DFT results

the reaction Rh(hfac)* + O* → Rh* + CF3C(O)2CHC(CF3)O* on Rh(211), hfac: hexafluoroacetylacetonate by harmonic transition-state theory on rev-vdW-DF2 (remark: this method missed its lab check on barriers) -> log10 of the forward reaction rate per site in s⁻¹ at unit coverages and 200 °C -4.1, log10 of the forward reaction rate per site in s⁻¹ at unit coverages and 300 °C -1.2, log10 of the forward reaction rate per site in s⁻¹ at unit coverages and 400 °C 0.9, log10(k_rev/s⁻¹) at 300 °C, per site at unit coverages 7.4